First-principles data

copper(II) sulfide (space group P-3m1, No. 164) by DFT-r2SCAN => density ρ 4.54 g/cm^3, formation energy ΔEcp relative to the most competing phases 116 meV per atom, E_coh per atom 3.60 eV per atom, electronic density of states at the Fermi level N(EF) 0.65 per eV per atom [lab value: CuS (P63/mmc): cohesive energy = 670.2 kJ/mol (standard enthalpy of atomisation at 298 K); CuS (hexagonal, P63/mmc): density = 4.6 g/cm³ (298 K)]
Sn2Cs2O3 (space group Pnma, No. 62) by DFT-r2SCAN => density ρ 4.71 g/cm^3, formation energy ΔEcp relative to the most competing phases -68 meV per atom, E_coh per atom 3.92 eV per atom [lab value: density = 4.84 g/cm³ (orthorhombic)]
BaHCl (space group P4/nmm) by vdW-DF-cx => density ρ 4.29 g/cm^3, formation energy ΔEcp relative to the most competing phases -41 meV per atom [lab value: density = 4.15 g/cm³ (PbFCl type)]
MgRhIn2 (space group Fm-3m) by BEEF-vdW => density ρ 7.67 g/cm^3, electronic density of states at the Fermi level N(EF) 0.32 per eV per atom
platinum (space group Fm-3m, No. 225), without spin polarization by DFT-r2SCAN => density ρ 21.19 g/cm^3, E_coh per atom 5.68 eV per atom, electronic density of states at the Fermi level N(EF) 1.916 per eV per atom [lab value: Pt (Fm-3m): cohesive energy = 564.6 kJ/mol; Pt (fcc, Fm-3m): density = 21.4 g/cm³ (293 K)]
molybdenum dibromide dioxide (space group Cc, No. 9) by r²SCAN+D4 => density ρ 4.21 g/cm^3, formation energy ΔEcp relative to the most competing phases -38 meV per atom
strontium aluminum fluoride (space group C2/c, No. 15) by DFT-PBE => density ρ 3.29 g/cm^3, formation energy ΔEcp relative to the most competing phases 13 meV per atom, E_coh per atom 5.25 eV per atom
InZnLi3S4 (space group Pmn21, No. 31) by DFT-r2SCAN => density ρ 3.17 g/cm^3, formation energy ΔEcp relative to the most competing phases 62 meV per atom, E_coh per atom 3.43 eV per atom